DFT results

Task: estimate the HSE06 ΔSCF on r2SCAN geometries result for an O atom (neighbours Ga at 1.88 Å (which has 4 O), In at 2.04 Å (4 O), In at 2.07 Å (5 O); 2.35 Å from the defect) at an O vacancy (charge +2; the missing O was bonded to 2 In and 1 Ga; nearest metals In at 2.1 Å, In at 2.5 Å, Ga at 2.6 Å, Ga at 3.2 Å and Zn at 3.6 Å) in low-density amorphous InGaZnO4 (5.53 g/cm³) (remark: not checked against measurements; a learned potential made the glass; includes a lasting rearrangement of the glass; without the cell's charged background, about 0.2 eV higher per unit of positive charge).
Answer: core-level O 1s binding-energy shift (relative to its element's mean in the defect-free film) 0.64 eV